Simulation summary

Within PBE, CoPd (space group P-6m2, #187) (on the lattice of CoFe) is found to have a c-axis Drude plasma frequency of 6.372 eV, a direction-averaged resistivity scaling figure of merit (ρ_0λ) of 6.061 10⁻¹⁶ Ω m², an in-plane ρλ product of 5.677 10⁻¹⁶ Ω m² and a ρλ along the c-axis of 7.008 10⁻¹⁶ Ω m².
CoIr (space group P-3m1, #164) was studied in PBEsol, where its c-axis Drude plasma frequency equals 5.734 eV, its direction-averaged resistivity scaling figure of merit (ρ_0λ) equals 6.148 10⁻¹⁶ Ω m², its in-plane ρλ product equals 5.916 10⁻¹⁶ Ω m² and its ρλ along the c-axis equals 6.672 10⁻¹⁶ Ω m².
Co2NiIn (space group I4/mmm, #139) was studied in PBEsol, where its c-axis Drude plasma frequency equals 5.775 eV, its direction-averaged resistivity scaling figure of merit (ρ_0λ) equals 7.632 10⁻¹⁶ Ω m², its in-plane ρλ product equals 7.167 10⁻¹⁶ Ω m² and its ρλ along the c-axis equals 8.770 10⁻¹⁶ Ω m².
L10 NiPt (space group P4/mmm, #123) was studied in PBE, where its c-axis Drude plasma frequency equals 6.645 eV and its ρλ along the c-axis equals 5.023 10⁻¹⁶ Ω m².
FeNi3 (space group I4/mmm, #139) was studied in PBE, where its c-axis Drude plasma frequency equals 5.618 eV, its direction-averaged resistivity scaling figure of merit (ρ_0λ) equals 7.819 10⁻¹⁶ Ω m², its in-plane ρλ product equals 8.403 10⁻¹⁶ Ω m² and its ρλ along the c-axis equals 6.866 10⁻¹⁶ Ω m².
Within PBEsol, CoCu3 (space group R-3m) is found to have a c-axis Drude plasma frequency of 6.335 eV, a direction-averaged resistivity scaling figure of merit (ρ_0λ) of 7.317 10⁻¹⁶ Ω m², an in-plane ρλ product of 6.764 10⁻¹⁶ Ω m² and a ρλ along the c-axis of 8.750 10⁻¹⁶ Ω m².
Within PBE, TiCoNiAl (space group P4mm, #99) is found to have a c-axis Drude plasma frequency of 3.686 eV, a direction-averaged resistivity scaling figure of merit (ρ_0λ) of 11.43 10⁻¹⁶ Ω m², an in-plane ρλ product of 11.40 10⁻¹⁶ Ω m² and a ρλ along the c-axis of 11.49 10⁻¹⁶ Ω m².
NiCu (space group P-3m1, #164) was studied in PBEsol, where its c-axis Drude plasma frequency equals 4.776 eV, its direction-averaged resistivity scaling figure of merit (ρ_0λ) equals 6.494 10⁻¹⁶ Ω m², its in-plane ρλ product equals 5.559 10⁻¹⁶ Ω m² and its ρλ along the c-axis equals 9.789 10⁻¹⁶ Ω m².
TiCrC (space group R3m, #160) (on the lattice of TiTaC) was studied in PBEsol, where its c-axis Drude plasma frequency equals 2.895 eV, its direction-averaged resistivity scaling figure of merit (ρ_0λ) equals 11.39 10⁻¹⁶ Ω m², its in-plane ρλ product equals 9.901 10⁻¹⁶ Ω m² and its ρλ along the c-axis equals 16.29 10⁻¹⁶ Ω m².
Within rev-vdW-DF2, MnS2 (space group R-3m) is found to have a c-axis Drude plasma frequency of 0.865 eV, a direction-averaged resistivity scaling figure of merit (ρ_0λ) of 30.00 10⁻¹⁶ Ω m², an in-plane ρλ product of 21.38 10⁻¹⁶ Ω m² and a ρλ along the c-axis of 155.4 10⁻¹⁶ Ω m².
Within PBEsol, PtNiCo2 (space group P4mm) (on the lattice of PtNiSi2) is found to have a c-axis Drude plasma frequency of 6.451 eV, a direction-averaged resistivity scaling figure of merit (ρ_0λ) of 7.226 10⁻¹⁶ Ω m², an in-plane ρλ product of 8.292 10⁻¹⁶ Ω m² and a ρλ along the c-axis of 5.747 10⁻¹⁶ Ω m².
Within PBE, Ru2PtCuAl2 (space group P4/mmm, #123) (remark: doubtful) is found to have a c-axis Drude plasma frequency of 3.877 eV and a ρλ along the c-axis of 15.83 10⁻¹⁶ Ω m².
Within PBE, TiTaCo2 (space group P4/mmm, #123) (remark: doubtful) is found to have a c-axis Drude plasma frequency of 3.384 eV.
Within PBE, MoIrAgCu (space group P3m1, #156) (remark: doubtful) is found to have a c-axis Drude plasma frequency of 4.470 eV.
Within PBE, Co2RuNi (space group P-6m2, #187) (remark: not the ground state) is found to have a c-axis Drude plasma frequency of 4.441 eV, a direction-averaged resistivity scaling figure of merit (ρ_0λ) of 5.862 10⁻¹⁶ Ω m², an in-plane ρλ product of 5.080 10⁻¹⁶ Ω m² and a ρλ along the c-axis of 8.476 10⁻¹⁶ Ω m².
Ir2CoAl (space group P3m1, #156) was studied in PBEsol, where its c-axis Drude plasma frequency equals 4.176 eV, its direction-averaged resistivity scaling figure of merit (ρ_0λ) equals 7.862 10⁻¹⁶ Ω m², its in-plane ρλ product equals 7.204 10⁻¹⁶ Ω m² and its ρλ along the c-axis equals 9.620 10⁻¹⁶ Ω m².